Calculated properties

InScYN3 (C2/m), C2/m order with 71% unlike pairs
functional: r²SCAN
energy relative to the C2/m order with 57% unlike pairs: 13.71 meV/atom

Sc2GaAl3N6 (P-1)
functional: HSE
remark: doubtful: it includes the strain energy of another functional's geometry
energy relative to the C2/m order with 57% unlike pairs: -24.59 meV/atom